DFT results

Q: What does DFT (r2SCAN) give for a Mn_Mg center in rutile MgF₂ (P4₂/mnm, no. 136)?
A: The Bader charge of the Mn atom in charge state +2 is 2.28 e, the Bader charge of the Mn atom in charge state +1 is 2.06 e and the Bader charge of the Mn atom in charge state 0 is 1.64 e.

Q: What does r²SCAN+rVV10 give for a Mnᵢ center in As₂Se₃ (C2/m, no. 12)?
A: The Bader charge of the Mn atom in charge state +2 is 1.16 e and the Bader charge of the Mn atom in charge state -1 is 1.00 e.

Q: What does r²SCAN+rVV10 give for a top Mn atom (originally bonded to 5 Cl) carrying 1 H (the surface has 1 Cl fewer) on MnCl₂(101̄4) surface (surface unit cell of 1.58 nm²)?
A: The Bader charge on Mn is 1.36 e, the outward relaxation of the Mn atom is -0.06 angstrom, the shortest bond distance from the Mn atom to the surface is 2.40 angstrom and the residual coordination number of the Mn atom to the surface is 4.

Task: estimate the DFT (r2SCAN) result for interstitial Mn in rutile GeO2 (P42/mnm).
Answer: Bader charge of the Mn atom in charge state +4 1.95 e, Bader charge of the Mn atom in charge state +3 1.76 e and Bader charge of the Mn atom in charge state +1 1.33 e